α-cristobalite SiO2(101) surface with 4.9 single silanol groups per nm², C atom (in CHCl3MoO2; bonded to H and 2 O) of the adsorbed product of the step O-MoCl4* + HCOOH → O-MoCl3(O2CH)* + HCl (earlier: MoCl5 binds at O-H and loses Cl as HCl), surface coverage 0.61 nm⁻²; r²SCAN on r²SCAN+rVV10 geometries (remark: the product may have lower forms; less sure, as electrons probably drifted into a level that the hole pulls down); C Bader charge (core-hole state, incl. hole charge) 0.45 e; local spin moment ms(C) with the core hole present 0.14 μB; number of electrons gained by the adsorbate on core-hole formation from Bader analysis, which overestimates the charge transfer 0.19